Formula; Case; Method; Remark; Result
the aqueous oxidation of the Ge-Si bond of Ge(OSiH3)(SiH3)2-SiH3 (a cluster model of SiGe under its native oxide) by H2O2; 3 further explicit waters, etchant at 1 mol/L, multistep oxidation; ωB97M-V/C-PCM//B3LYP-D4; "this method missed its lab check; ωB97M-V's barriers for Ge and SiGe are far above those from measured etch rates"; log10 k (Eyring, per bond, k in s⁻¹, 25 °C, 1 M etchant) -5.2
splitting of Si(CH₃)(OH)₂-NHSiH₃ (model cluster for SiCN) at its Si–N bond by aqueous HF with two etchant molecules taking part; 3 further explicit waters, etchant at 1 mol/L, its parts already together, associative path; PBE0-D3(BJ)/SMD//B3LYP-D4; "this method missed its lab check; the change with temperature is unreliable; ωB97M-V's Si-N barriers are far below those from measured etch rates"; base-10 logarithm of the per-bond Eyring rate in s⁻¹ at 80 °C and a pre-associated etchant concentration of 1 mol L⁻¹ 4.9
Si–Si bond cleavage in SiF₃-Si(SiH₃)(GeH₃)₂ (SiGe cluster model) by H2O in aqueous solution; 3 further explicit waters, in pure water, associative path; ωB97M-V/C-PCM//B3LYP-D4; "this method missed its lab check; the change with temperature is unreliable"; "log10 of the per-bond transition state theory rate in s⁻¹ at 80 °C in pure H2O -1.2; log10 of the per-bond transition state theory rate in s⁻¹ at 160 °C in pure H2O -0.2"
the aqueous cleavage of the Si-O bond of Si(CH3)2-O in the ring Si(CH3)2O(SiH2O)2 (a cluster model of a low-k organosilicate) by HF with H3O⁺; 3 further explicit waters, etchant at 1 mol/L, its parts already together, direct path with no adduct; PBE0-D3(BJ)/SMD//B3LYP-D4; "this method missed its lab check; the change with temperature is unreliable"; base-10 logarithm of the per-bond Eyring rate in s⁻¹ at 80 °C and a pre-associated etchant concentration of 1 mol L⁻¹ -1.7
the aqueous cleavage of the Ga-As bond of Ga(OH)2(H2O)-AsH2 (a cluster model of GaAs) by HF; no further explicit waters, etchant at 1 mol/L, a path on which the metal first binds the new group; r2SCAN-D4/SMD//B3LYP-D4; "this method missed its lab check; the change with temperature is unreliable; the metal has fewer neighbors than in many solids, so may react far more easily than its film; the metal may hold too few waters; ωB97M-V's barriers on metals are below measured ones"; log10 k (Eyring, per bond, k in s⁻¹, 80 °C, 1 M etchant) 1.9
Cl₂ oxidation of the Si-Si bond in SiH₃-SiH₃, a cluster model of silicon, in water; 3 further explicit waters, etchant at 1 mol/L, one-step oxidation; DLPNO-CCSD(T)/CBS//B3LYP-D4 plus ωB97M-V/SMD solvation; "this method missed its lab check; the change with temperature is unreliable"; log10 k (Eyring, per bond, k in s⁻¹, 80 °C, 1 M etchant) -3.4
cleavage of Si(OH)₃-SiH₂BH₃⁻ at its Si-Si bond by OH⁻ in water, as a cluster model for boron-doped silicon; 3 further explicit waters, etchant at 1 mol/L, associative path; DLPNO-CCSD(T)/CBS//B3LYP-D4 plus ωB97M-V/SMD solvation; "this method missed its lab check; the change with temperature is unreliable; continuum solvation is poor at so high a charge"; log10 k (Eyring, per bond, k in s⁻¹, 80 °C, 1 M etchant) -0.7
the aqueous cleavage of the Al-O bond of AlCl2(H2O)-OAl(OH)2(H2O) (a cluster model of Al2O3) by HF with H3O⁺; 3 further explicit waters, etchant at 1 mol/L, its parts already together, a path on which the metal first binds the new group; ωB97M-V/C-PCM//B3LYP-D4; "this method missed its lab check; the change with temperature is unreliable; the metal has fewer neighbors than in many solids, so may react far more easily than its film; the metal may hold too few waters; ωB97M-V's barriers on metals are below measured ones; forms with a further bridge, which can be much lower, were left out"; base-10 logarithm of the per-bond Eyring rate in s⁻¹ at 80 °C and a pre-associated etchant concentration of 1 mol L⁻¹ 5.5
H₃O⁺-assisted cleavage of the Mo–N bond in MoO₂(OH)-NHMoO₂OH (a model cluster for the oxidized molybdenum nitride surface) by HF in water; 3 further explicit waters, etchant at 1 mol/L, its parts already together, a path on which the metal first binds the new group; r2SCAN-D4/SMD//B3LYP-D4; "this method missed its lab check; the change with temperature is unreliable; the metal has fewer neighbors than in many solids, so may react far more easily than its film; the metal may hold too few waters; ωB97M-V's barriers on metals are below measured ones; forms with a further bridge, which can be much lower, were left out"; base-10 logarithm of the per-bond Eyring rate in s⁻¹ at 80 °C and a pre-associated etchant concentration of 1 mol L⁻¹ 8.8
cleavage of the Si-C bond in SiF₃-C₂H₅ by aqueous F⁻, a cluster model for as-deposited and plasma-treated low-k dielectrics; 3 further explicit waters, etchant at 1 mol/L, associative path; r2SCAN-D4/SMD//B3LYP-D4; "this method missed its lab check; the change with temperature is unreliable"; log10 k (Eyring, per bond, k in s⁻¹, 80 °C, 1 M etchant) -4.8
the aqueous cleavage of the Ga-N bond of Ga(OH)2(H2O)-NHGa(OH)2(H2O) (a cluster model of GaN) by H2O2 (keeping its O-O bond); 3 further explicit waters, etchant at 1 mol/L, a path on which the metal first binds the new group; LC-ωPBE-D3(BJ)/SMD//B3LYP-D4; "this method missed its lab check; the metal has fewer neighbors than in many solids, so may react far more easily than its film; the metal may hold too few waters; ωB97M-V's barriers on metals are below measured ones; forms with a further bridge, which can be much lower, were left out"; log10 k (Eyring, per bond, k in s⁻¹, 25 °C, 1 M etchant) -1.5
cleavage of the Si–N bond by aqueous H₂F₃⁻ in the Si(CH₃)(NH₂)₂-NHSiH₃ cluster model of SiCN; 3 further explicit waters, etchant at 1 mol/L, associative path; PBE0-D3(BJ)/SMD//B3LYP-D4; "this method missed its lab check; the change with temperature is unreliable; probably overstates the barrier, as another protonated group would leave first; ωB97M-V's Si-N barriers are far below those from measured etch rates"; log10 k (Eyring, per bond, k in s⁻¹, 80 °C, 1 M etchant) 6.2